{"formula": "ruthenium (0001) (clean starting surface, added sulfur coverage 1.3 nm⁻²)", "case": "recoil ejection of S from the surface, S recoil perpendicular to and away from the surface, outermost site, 3 S–Ru surface bonds, cell area 0.76 nm², 0 K", "xc": "r2SCAN molecular dynamics", "remark": "this method missed its lab check on differences between elements' cohesive energies; from the kinematics of one elastic head-on hit from behind, so not a sputtering threshold", "minimum He ion energy to give the threshold recoil [eV]": 15.9, "minimum Ne ion energy to give the threshold recoil [eV]": 6.62, "minimum Ar ion energy to give the threshold recoil [eV]": 6.36, "minimum Kr ion energy to give the threshold recoil [eV]": 7.85, "minimum Xe ion energy to give the threshold recoil [eV]": 9.96, "minimum electron energy to give the threshold recoil [keV]": 84.8}
{"formula": "(-111) facet of monoclinic HfO2, bare before replacement of O by 2 Cl at 3.1 nm⁻²", "case": "recoil ejection of Hf from the surface, Hf launched straight out along the surface normal, 5×Hf-O + 1×Hf-Cl bonds, 2.63 Å under the highest atom, A = 1.31 nm², T = 0 K", "xc": "r2SCAN molecular dynamics", "remark": "not checked against measurements; may be off, as the trajectory didn't conserve energy well; it probably has to squeeze past another atom; from the kinematics of one elastic head-on hit from behind, so not a sputtering threshold", "minimum He ion energy to give the threshold recoil [eV]": 256, "minimum Ne ion energy to give the threshold recoil [eV]": 60.2, "minimum Ar ion energy to give the threshold recoil [eV]": 36.8, "minimum Kr ion energy to give the threshold recoil [eV]": 25.3, "minimum Xe ion energy to give the threshold recoil [eV]": 22.5, "minimum electron energy to give the threshold recoil [keV]": 934}
{"formula": "HF-modified Ge(100) (3.1 HF nm⁻² added to the bare p(2×2) buckled-dimer surface)", "case": "recoil ejection of H from the surface, H bonded to 1 surface Ge atom and 0.12 Å lower than the highest atom, initial velocity along the outward normal, 1.28 nm² supercell, T = 0 K", "xc": "r2SCAN molecular dynamics", "remark": "this method missed its lab check on differences between elements' cohesive energies; from the kinematics of one elastic head-on hit from behind, so not a sputtering threshold", "minimum He ion energy to give the threshold recoil [eV]": 5.02, "minimum Ne ion energy to give the threshold recoil [eV]": 17.8, "minimum Ar ion energy to give the threshold recoil [eV]": 33.6, "minimum Kr ion energy to give the threshold recoil [eV]": 68.7, "minimum Xe ion energy to give the threshold recoil [eV]": 107, "minimum electron energy to give the threshold recoil [keV]": 1.48}
{"formula": "p(2×2)-reconstructed Si(100) slab (initially adsorbate-free, tilted dimers) with Br added at a surface density of 10.2 nm⁻²", "case": "recoil ejection of Br from the surface, PKA: outermost Br with 1 Br–Si bond to the surface, direction: outward normal, cell: 1.18 nm², temperature: 0 K", "xc": "r2SCAN molecular dynamics", "remark": "this method missed its lab check on differences between elements' cohesive energies; may be off, as the trajectory didn't conserve energy well; from the kinematics of one elastic head-on hit from behind, so not a sputtering threshold", "minimum He ion energy to give the threshold recoil [eV]": 16.3, "minimum Ne ion energy to give the threshold recoil [eV]": 4.59, "minimum Ar ion energy to give the threshold recoil [eV]": 3.32, "minimum Kr ion energy to give the threshold recoil [eV]": 2.96, "minimum Xe ion energy to give the threshold recoil [eV]": 3.14, "minimum electron energy to give the threshold recoil [keV]": 98.1}
{"formula": "initially bare TiN(100), then modified (N replaced by O: 1.4 per nm²)", "case": "recoil ejection of O from the surface, kick along the outward normal to the O atom, which has 5 O-Ti bonds to the surface and lies 0.14 Å below the highest atom, 0.71 nm² cell at 0 K", "xc": "r2SCAN molecular dynamics", "remark": "not checked against measurements; from the kinematics of one elastic head-on hit from behind, so not a sputtering threshold", "minimum He ion energy to give the threshold recoil [eV]": 13.9, "minimum Ne ion energy to give the threshold recoil [eV]": 9.04, "minimum Ar ion energy to give the threshold recoil [eV]": 10.9, "minimum Kr ion energy to give the threshold recoil [eV]": 16.6, "minimum Xe ion energy to give the threshold recoil [eV]": 23.0, "minimum electron energy to give the threshold recoil [keV]": 61.3}
{"formula": "tungsten (110) (clean starting surface, added hydrogen coverage 1.2 nm⁻²)", "case": "recoil ejection of H from the surface, H recoil perpendicular to and away from the surface, outermost site, 3 H–W surface bonds, cell area 0.85 nm², 0 K", "xc": "r2SCAN molecular dynamics", "remark": "this method missed its lab check on differences between elements' cohesive energies; from the kinematics of one elastic head-on hit from behind, so not a sputtering threshold", "minimum He ion energy to give the threshold recoil [eV]": 4.96, "minimum Ne ion energy to give the threshold recoil [eV]": 17.6, "minimum Ar ion energy to give the threshold recoil [eV]": 33.2, "minimum Kr ion energy to give the threshold recoil [eV]": 67.9, "minimum Xe ion energy to give the threshold recoil [eV]": 105, "minimum electron energy to give the threshold recoil [keV]": 1.47}